Task: estimate the DFT-HSE06 result for half-Heusler SnNiTi.
Answer: calculated smallest valence-to-conduction band separation at the same k-point 1.60 eV, crystal density 7.35 g cm⁻³ and decomposition energy (negative if stable) -113 meV/atom
Experiment gives it a density of 7.14 g/cm³ (AgAsMg type, powder, X-ray density).